First-principles data

The reaction [C6H17N2Si]* + Hf(NMe2)4 → NMe2* + [C6H17N2Si]Hf(NMe2)3* (Hf(NMe2)4 = tetrakis(dimethylamido)hafnium) at a full inhibitor layer of bis(dimethylamino)dimethylsilane (bound by SiMe2(NMe2)2 → SiC6H17N2* + ½ H2; 2.0 per nm²) on clean (110) surface of molybdenum (1.54 nm² supercell, gas pressure 10 Pa) was studied in transition-state theory on optB88-vdW//r²SCAN+rVV10 (remark: not checked against measurements; from a constrained structure, not a true saddle; with estimated vibrations), where its log10 of the forward rate constant from the adsorbed state (s⁻¹) at 250 °C equals -20.7.

Within transition-state theory on HSE06-D3(BJ)//r²SCAN+rVV10, the reaction O-[C3H9Si]* + MoO2Cl2 → O-MoO2Cl* + [C3H9Si]Cl at a full inhibitor layer of hexamethyldisilazane (bound by SiMe3(NHSiMe3) + H* → SiC3H9* + SiC3H11N; 2.8 per nm²), less one molecule per cell, on amorphous SiO2 with 4.1 OH per nm² (1.45 nm² cell, gas at 10 Pa) (remark: not checked against measurements; one patch of a glass that a learned potential made; the slab has a lower form; with estimated vibrations) is found to have a log10 of the forward rate constant from the adsorbed state (s⁻¹) at 400 °C of 0.7.

The reaction O-[C3H9Si]* + Hf(NMe2)4 → O-Hf(NMe2)3* + [C3H9Si]NMe2 (Hf(NMe2)4 = tetrakis(dimethylamido)hafnium) at a full inhibitor layer of (dimethylamino)trimethylsilane (bound by SiMe3(NMe2) + H* → SiC3H9* + C2H7N; 2.0 per nm²) on OH/NH-covered β-Si3N4(0001), with 6.0 OH nm⁻² and 6.0 NH nm⁻² (1.50 nm² supercell, gas pressure 10 Pa) was studied in transition-state theory on optB88-vdW//r²SCAN+rVV10 (remark: not checked against measurements; from a constrained structure, not a true saddle; the slab has a lower form; with estimated vibrations), where its log10 of the forward rate constant from the adsorbed state (s⁻¹) at 250 °C equals -10.4.

Within transition-state theory on optB88-vdW//r²SCAN+rVV10, the reaction HfCl4 → HfCl3* + Cl* at a full inhibitor layer of bis(dimethylamino)dimethylsilane (bound by SiMe2(NMe2)2 + H* → SiC4H12N* + C2H7N; 1.7 per nm²) on amorphous HfO2 with 6.7 OH per nm² (1.19 nm² cell, gas at 10 Pa) (remark: not checked against measurements; includes a rearrangement of the surface; one patch of a glass that a learned potential made; with estimated vibrations) is found to have a log10 of the forward rate constant from the adsorbed state (s⁻¹) at 250 °C of 1.2.